Calculated properties

GGA-PBEsol predicts that Ag2ZnGeTe4 [I-42m] has an elastic constant C33 of 64.62 GPa, an elastic constant C44 of 22.56 GPa, a Poisson's ratio (Hill average) of 0.356, a longitudinal speed of sound in a polycrystal of 3.396 km/s, a transverse speed of sound in a polycrystal of 1.604 km/s and an elastic Debye temperature of 173.4 K.
mBEEF gives Ni3Sn [Pm-3m, #221] (cell parameters taken from Ni3Ga) a density of states within about 0.2 eV of the Fermi level of 0.531 states/eV per atom, a mean Fermi velocity of 1.805 10⁵ m/s, a spin polarisation near the Fermi level of -24.29 % and a largest spin moment on one atom of 0.042 μB.
rSCAN gives BeHg3S4 [P-43m, #215] an energy of formation of -0.4 eV/atom.
MACE-MPA-0+D3(BJ) (machine-learned potential) gives magnesium telluride (MgTe) [R-3m, #166] (remark: without LO-TO splitting) a top optical phonon of 257 cm-1.
PET-OMat-S (machine-learned potential) gives Nb2Co3Al [Cmmm] a volume of 13 Å³/atom.
r²SCAN gives RuRhP [F-43m, #216] a volume of 14 Å³/atom.
HSEsol gives AgCuMgSiTe4 [I-4] a calculated smallest direct gap of 1.547 eV and a hole mass (harmonic mean over directions) of 0.284 m_e.
PBEsol+U predicts that PrAgO [P4/nmm, #129] has a net moment of 0.7 μB/atom.